Simulation summary

AcN4Pu2 (No. 227) was studied in DFT (r2SCAN), where its volume equals 17.7 Å³ per atom.